First-principles data

Within PBEsol on HSE06 geometries, an O vacancy with added 2 H (charge +4; 1.7 Å into the amorphous Al2O3 from the interface at the Ga face (0001) of GaN; nearest its centre are O at 1.0 Å, Al at 1.4 Å and H at 2.0 Å) in a stack of Al2O3 on GaN(0001) (remark: atoms' shifts narrowly missed their lab check; one small model of the interface; the glass has partly ordered; includes a wider rearrangement of the stack; the passivant doesn't stay bonded at the defect) is found to have a defect-induced O 1s core-level binding-energy shift without final-state effects, for an individual atom 1.0 Å from the defect centre of 1.70 eV, a defect-induced Al 2p core-level binding-energy shift without final-state effects, for an individual atom 1.4 Å from the defect centre of 2.04 eV, a defect-induced O 1s core-level binding-energy shift without final-state effects, for an individual atom 2.2 Å from the defect centre of 3.05 eV, a defect-induced Al 2p core-level binding-energy shift without final-state effects, for an individual atom 2.3 Å from the defect centre of 2.02 eV, an initial-state O 1s core-level shift (CLS) in binding energy due to the defect for a single atom at 2.5 Å from its centre (lower in value of 2 inequivalent sites there) of 1.68 eV and a defect-induced O 1s core-level binding energy shift (initial-state approximation, single atom at 2.5 Å from the defect centre, higher-valued of 2 groups there) of 2.76 eV.

C on O's site (0.4 Å outside the electrode's outer plane; nearest its centre are C at 0.0 Å, Ti at 2.1 Å and Al at 2.1 Å) in a stack of amorphous HfO₂ sandwiched between Ti₃AlC(001) electrodes was studied in PBEsol on r²SCAN geometries (remark: atoms' shifts narrowly missed their lab check; one small model of the interface; includes a wider rearrangement of the stack; atoms move off their sites; the stack's own moments are left out), where its initial-state O 1s core-level shift (CLS) in binding energy due to the defect for a single atom at 2.8 Å from its centre (lower in value of 2 inequivalent sites there) equals -0.33 eV, its defect-induced O 1s core-level binding energy shift (initial-state approximation, single atom at 2.8 Å from the defect centre, higher-valued of 2 groups there) equals -0.22 eV, its defect-induced C 1s core-level binding-energy shift without final-state effects, for an individual atom 3.1 Å from the defect centre equals 0.05 eV, its defect-induced C 1s core-level binding-energy shift without final-state effects, for an individual atom 3.2 Å from the defect centre equals 0.06 eV, its initial-state O 1s core-level shift (CLS) in binding energy due to the defect for a single atom at 3.7 Å from its centre (lower in value of 2 inequivalent sites there) equals 0.25 eV and its defect-induced O 1s core-level binding energy shift (initial-state approximation, single atom at 3.7 Å from the defect centre, higher-valued of 2 groups there) equals 0.44 eV.

An O vacancy (charge +1; spin moment 1 μB; 5.6 Å into the amorphous ZrO2 from the interface; nearest its centre are O at 2.2 Å, Zr at 2.5 Å and O at 2.6 Å) in a stack of a-ZrO₂/a-Al₂O₃ stack was studied in PBEsol on HSE06 geometries (remark: atoms' shifts narrowly missed their lab check; one small model of the interface; includes a wider rearrangement of the stack), where its defect-induced O 1s core-level binding-energy shift without final-state effects, for an individual atom 2.8 Å from the defect centre equals -0.02 eV, its defect-induced O 1s core-level binding-energy shift without final-state effects, for an individual atom 2.9 Å from the defect centre equals 0.16 eV, its initial-state O 1s core-level shift (CLS) in binding energy due to the defect for a single atom at 3.1 Å from its centre (lower in value of 2 inequivalent sites there) equals 0.05 eV, its defect-induced O 1s core-level binding energy shift (initial-state approximation, single atom at 3.1 Å from the defect centre, higher-valued of 2 groups there) equals 0.16 eV, its defect-induced Zr 3d core-level binding-energy shift without final-state effects, for an individual atom 3.2 Å from the defect centre equals -0.02 eV and its initial-state O 1s core-level shift (CLS) in binding energy due to the defect for a single atom at 3.3 Å from its centre (lower in value of 2 inequivalent sites there) equals 0.05 eV.

An O vacancy with added F (charge +1; 2.3 Å into the amorphous HfO2 from the interface; nearest its centre are F at 0.0 Å, In at 2.2 Å and Hf at 2.3 Å) in a stack of a-HfO₂/a-In₂O₃ stack was studied in PBEsol on HSE06 geometries (remark: atoms' shifts narrowly missed their lab check; one small model of the interface), where its defect-induced O 1s core-level binding energy shift (initial-state approximation, single atom at 3.8 Å from the defect centre, higher-valued of 2 groups there) equals 0.18 eV.

N on O's site with added H (charge +6; 3.7 Å into the amorphous InGaZnO4 from the interface; nearest its centre are O at 0.8 Å, H at 1.1 Å and N at 1.1 Å) in a stack of a-Al₂O₃/a-InGaZnO₄ stack was studied in PBEsol on HSE06 geometries (remark: atoms' shifts narrowly missed their lab check; one small model of the interface; includes a wider rearrangement of the stack; an unsure alignment; atoms move off their sites), where its defect-induced O 1s core-level binding-energy shift without final-state effects, for an individual atom 0.8 Å from the defect centre equals 3.23 eV, its defect-induced O 1s core-level binding-energy shift without final-state effects, for an individual atom 1.5 Å from the defect centre equals 3.48 eV, its defect-induced O 1s core-level binding-energy shift without final-state effects, for an individual atom 2.1 Å from the defect centre equals 2.25 eV, its defect-induced Ga 2p core-level binding-energy shift without final-state effects, for an individual atom 2.9 Å from the defect centre equals 1.14 eV, its defect-induced O 1s core-level binding-energy shift without final-state effects, for an individual atom 3.0 Å from the defect centre equals 2.22 eV and its defect-induced O 1s core-level binding-energy shift without final-state effects, for an individual atom 3.1 Å from the defect centre equals 1.03 eV.

Within PBEsol on HSE06 geometries, interstitial H (charge 0; spin moment 1 μB; 1.4 Å into the amorphous SiO2 from the Si0.75Ge0.25/SiO2 interface at the channel's lower face; nearest its centre are H at 0.0 Å, Si at 1.5 Å and H at 2.4 Å) in a stack of HfO₂/SiO₂ on Si₀.₇₅Ge₀.₂₅(001) pseudomorphically strained to Si (remark: atoms' shifts narrowly missed their lab check; one small model of the interface; the alloy is an ordered stand-in) is found to have a mean defect-induced chemical shift of the oxygen 1s binding energy (initial state, 2 atoms at 3.6 Å from the defect centre) of 0.01 eV, a defect-induced Si 2p core-level binding-energy shift without final-state effects, for an individual atom 3.6 Å from the defect centre of 0.01 eV, a mean defect-induced chemical shift of the oxygen 1s binding energy (initial state, 2 atoms at 3.8 Å from the defect centre) of 0.01 eV and a mean defect-induced chemical shift of the silicon 2p binding energy (initial state, 2 atoms at 3.9 Å from the defect centre) of 0.01 eV.

Within PBEsol on HSE06 geometries, an O vacancy (charge +2; 1.6 Å into the amorphous HfO2 from the SiO2/HfO2 interface nearest the channel's upper face; nearest its centre are O at 1.1 Å, O at 1.5 Å and Hf at 2.0 Å) in a stack of HfO₂/SiO₂/(001) Si heterostructure (remark: atoms' shifts narrowly missed their lab check; one small model of the interface; includes a wider rearrangement of the stack; atoms move off their sites; the defect has rebonded away from its first site) is found to have a defect-induced O 1s XPS binding energy shift in the initial-state approximation for an atom located 3.4 Å from the center of the defect, ranked 2nd of the 3 types there in descending order of value of 0.13 eV, a defect-induced ΔEB(O 1s) (initial state, one atom 3.4 Å from the defect center, highest of 3 distinct values there) of 0.26 eV, an initial-state Hf 4f core-level shift (CLS) in binding energy due to the defect for a single atom at 3.5 Å from its centre (lower in value of 2 inequivalent sites there) of -0.15 eV and a defect-induced Hf 4f core-level binding energy shift (initial-state approximation, single atom at 3.5 Å from the defect centre, higher-valued of 2 groups there) of 0.27 eV.

Interstitial H (charge 0; spin moment 1 μB; 0.1 Å into the 4H-SiC from the interface; nearest its centre are H at 0.0 Å, C at 1.1 Å and O at 2.3 Å) in a stack of 4H-SiC(11̄00) with an overlayer of SiO₂ was studied in PBEsol on HSE06 geometries (remark: atoms' shifts narrowly missed their lab check; one small model of the interface), where its defect-induced O 1s core-level binding-energy shift without final-state effects, for an individual atom 2.9 Å from the defect centre equals 0.12 eV, its defect-induced Si 2p core-level binding-energy shift without final-state effects, for an individual atom 3.0 Å from the defect centre equals 0.01 eV, its defect-induced O 1s core-level binding-energy shift without final-state effects, for an individual atom 3.1 Å from the defect centre equals 0.07 eV, its defect-induced Si 2p core-level binding-energy shift without final-state effects, for an individual atom 3.2 Å from the defect centre equals -0.02 eV, its initial-state C 1s core-level shift (CLS) in binding energy due to the defect for a single atom at 3.2 Å from its centre (lower in value of 2 inequivalent sites there) equals -0.06 eV and its defect-induced C 1s core-level binding energy shift (initial-state approximation, single atom at 3.2 Å from the defect centre, higher-valued of 2 groups there) equals 0.11 eV.

Interstitial C (1.3 Å outside the electrode's outer plane; nearest its centre are C at 0.0 Å, O at 1.3 Å and O at 1.3 Å) in a stack of metal-insulator-metal stack of monoclinic (010) ZrO₂ with (001) TiN electrodes and an additional oxygen dose of 5.5 × 10¹⁴ atoms/cm² was studied in PBEsol on r²SCAN geometries (remark: atoms' shifts narrowly missed their lab check; one small model of the interface), where its initial-state O 1s core-level shift (CLS) in binding energy due to the defect for a single atom at 1.3 Å from its centre (lower in value of 2 inequivalent sites there) equals 1.25 eV, its defect-induced O 1s core-level binding energy shift (initial-state approximation, single atom at 1.3 Å from the defect centre, higher-valued of 2 groups there) equals 1.78 eV, its defect-induced N 1s core-level binding-energy shift without final-state effects, for an individual atom 1.3 Å from the defect centre equals 0.91 eV, its defect-induced Ti 2p core-level binding-energy shift without final-state effects, for an individual atom 2.6 Å from the defect centre equals -0.53 eV, its defect-induced O 1s core-level binding-energy shift without final-state effects, for an individual atom 2.6 Å from the defect centre equals -0.16 eV and its initial-state Ti 2p core-level shift (CLS) in binding energy due to the defect for a single atom at 2.7 Å from its centre (lower in value of 2 inequivalent sites there) equals -0.68 eV.

Interstitial H (charge +1; 5.8 Å into the amorphous HfO2 from the interface; nearest its centre are H at 0.0 Å, O at 1.0 Å and O at 1.7 Å) in a stack of a-HfO₂/a-SiO₂ stack was studied in PBEsol on HSE06 geometries (remark: atoms' shifts narrowly missed their lab check; one small model of the interface), where its initial-state O 1s core-level shift (CLS) in binding energy due to the defect for a single atom at 3.4 Å from its centre (lower in value of 2 inequivalent sites there) equals -0.03 eV, its defect-induced O 1s core-level binding energy shift (initial-state approximation, single atom at 3.4 Å from the defect centre, higher-valued of 2 groups there) equals 0.16 eV, its defect-induced Hf 4f core-level binding-energy shift without final-state effects, for an individual atom 3.5 Å from the defect centre equals 0.13 eV and its defect-induced O 1s core-level binding-energy shift without final-state effects, for an individual atom 3.5 Å from the defect centre equals 0.13 eV.

A Ga dangling bond (backed by two As and one O) with added F (charge 0; 0.1 Å into the In0.5Ga0.5As from the interface; nearest its centre are F at 0.9 Å, Ga at 0.9 Å and O at 2.4 Å) in a stack of cation-terminated In₀.₅Ga₀.₅As(001) capped with Al₂O₃ was studied in PBEsol on HSE06 geometries (remark: atoms' shifts narrowly missed their lab check; one small model of the interface; the alloy is an ordered stand-in), where its defect-induced O 1s core-level binding-energy shift without final-state effects, for an individual atom 3.4 Å from the defect centre equals -0.12 eV, its defect-induced Al 2p core-level binding-energy shift without final-state effects, for an individual atom 3.7 Å from the defect centre equals -0.03 eV, its initial-state O 1s core-level shift (CLS) in binding energy due to the defect for a single atom at 3.9 Å from its centre (lower in value of 2 inequivalent sites there) equals -0.10 eV, its defect-induced O 1s core-level binding energy shift (initial-state approximation, single atom at 3.9 Å from the defect centre, higher-valued of 2 groups there) equals -0.03 eV, its defect-induced O 1s core-level binding-energy shift without final-state effects, for an individual atom 4.0 Å from the defect centre equals -0.02 eV and its defect-induced In 3d core-level binding-energy shift without final-state effects, for an individual atom 4.1 Å from the defect centre equals -0.03 eV.

Within PBEsol on HSE06 geometries, a Ga vacancy with added 2 H (charge -1; 2.9 Å into the amorphous InGa3Zn2O8 from the interface; nearest its centre are H at 1.0 Å, H at 1.1 Å and O at 1.7 Å) in a stack of amorphous HfO2 on amorphous InGa3Zn2O8 (remark: atoms' shifts narrowly missed their lab check; one small model of the interface; includes a wider rearrangement of the stack) is found to have an initial-state O 1s core-level shift (CLS) in binding energy due to the defect for a single atom at 1.7 Å from its centre (lower in value of 2 inequivalent sites there) of 0.31 eV, a defect-induced O 1s core-level binding energy shift (initial-state approximation, single atom at 1.7 Å from the defect centre, higher-valued of 2 groups there) of 0.68 eV, a defect-induced O 1s core-level binding-energy shift without final-state effects, for an individual atom 2.0 Å from the defect centre of -0.65 eV, a defect-induced O 1s core-level binding-energy shift without final-state effects, for an individual atom 2.2 Å from the defect centre of -0.84 eV, a defect-induced Ga 2p core-level binding-energy shift without final-state effects, for an individual atom 2.5 Å from the defect centre of 0.42 eV and a defect-induced O 1s core-level binding-energy shift without final-state effects, for an individual atom 2.9 Å from the defect centre of 0.45 eV.

Within PBEsol on HSE06 geometries, an O vacancy with added 2 H (charge +4; 0.7 Å into the amorphous SiO2 from the interface; nearest its centre are O at 1.1 Å, Si at 1.5 Å and O at 1.6 Å) in a stack of orthorhombic Hf0.5Zr0.5O2(100) on amorphous SiO2 (remark: atoms' shifts narrowly missed their lab check; one small model of the interface; the alloy is an ordered stand-in; the passivant doesn't stay bonded at the defect) is found to have a defect-induced O 1s core-level binding-energy shift without final-state effects, for an individual atom 1.1 Å from the defect centre of 1.72 eV, a defect-induced Si 2p core-level binding-energy shift without final-state effects, for an individual atom 1.5 Å from the defect centre of 1.92 eV, a defect-induced O 1s core-level binding-energy shift without final-state effects, for an individual atom 1.6 Å from the defect centre of 2.38 eV, a defect-induced Si 2p core-level binding-energy shift without final-state effects, for an individual atom 2.1 Å from the defect centre of 1.42 eV, a defect-induced Zr 3d core-level binding-energy shift without final-state effects, for an individual atom 2.2 Å from the defect centre of 1.81 eV and a defect-induced O 1s core-level binding-energy shift without final-state effects, for an individual atom 2.5 Å from the defect centre of 2.35 eV.

La on Zr's site (2.5 Å into the orthorhombic Hf0.5Zr0.5O2 from the electrode's outer plane that the polarization points towards; nearest its centre are La at 0.0 Å, O at 2.3 Å and O at 2.4 Å) in a stack of orthorhombic Hf₀.₅Zr₀.₅O₂ sandwiched between two TiN(111) electrodes was studied in PBEsol on r²SCAN geometries (remark: atoms' shifts narrowly missed their lab check; one small model of the interface; the stack's own moments are left out), where its defect-induced O 1s core-level binding-energy shift without final-state effects, for an individual atom 2.3 Å from the defect centre equals -0.25 eV, its defect-induced ΔEB(O 1s) (initial state, averaged over 2 atoms 2.4 Å from the defect center, lower of 2 distinct values there) equals -0.28 eV, its defect-induced O 1s core-level binding energy shift (initial-state approximation, single atom at 2.4 Å from the defect centre, higher-valued of 2 groups there) equals -0.17 eV, its defect-induced O 1s core-level binding-energy shift without final-state effects, for an individual atom 2.5 Å from the defect centre equals -0.20 eV, its defect-induced O 1s core-level binding-energy shift without final-state effects, for an individual atom 2.6 Å from the defect centre equals -0.12 eV and its defect-induced Ti 2p core-level binding-energy shift without final-state effects, for an individual atom 3.0 Å from the defect centre equals -0.15 eV.

Interstitial H (charge +1; 0.6 Å into the amorphous SiO2 from the interface; nearest its centre are H at 0.0 Å, O at 1.0 Å and O at 2.0 Å) in a stack of a-SiO₂/a-InGaZnO₄ stack was studied in PBEsol on HSE06 geometries (remark: atoms' shifts narrowly missed their lab check; one small model of the interface), where its defect-induced O 1s core-level binding-energy shift without final-state effects, for an individual atom 1.0 Å from the defect centre equals 2.75 eV, its defect-induced O 1s core-level binding-energy shift without final-state effects, for an individual atom 2.0 Å from the defect centre equals 0.89 eV, its defect-induced Si 2p core-level binding-energy shift without final-state effects, for an individual atom 2.3 Å from the defect centre equals 0.88 eV, its defect-induced Zn 2p core-level binding-energy shift without final-state effects, for an individual atom 2.5 Å from the defect centre equals 0.97 eV, its defect-induced O 1s core-level binding-energy shift without final-state effects, for an individual atom 2.7 Å from the defect centre equals 0.50 eV and its defect-induced O 1s core-level binding-energy shift without final-state effects, for an individual atom 2.8 Å from the defect centre equals 0.69 eV.

Interstitial H (charge -1; 0.3 Å into the amorphous Al2O3 from the interface at the Ga face (0001) of Al0.25Ga0.75N; nearest its centre are H at 0.0 Å, Ga at 1.7 Å and Al at 1.7 Å) in a stack of Al₂O₃ on (0001)-oriented Al₀.₂₅Ga₀.₇₅N was studied in PBEsol on HSE06 geometries (remark: atoms' shifts narrowly missed their lab check; one small model of the interface; the glass has partly ordered), where its initial-state O 1s core-level shift (CLS) in binding energy due to the defect for a single atom at 3.5 Å from its centre (lower in value of 2 inequivalent sites there) equals -0.66 eV, its defect-induced O 1s core-level binding energy shift (initial-state approximation, single atom at 3.5 Å from the defect centre, higher-valued of 2 groups there) equals -0.55 eV and its defect-induced Ga 2p core-level binding-energy shift without final-state effects, for an individual atom 3.6 Å from the defect centre equals -0.40 eV.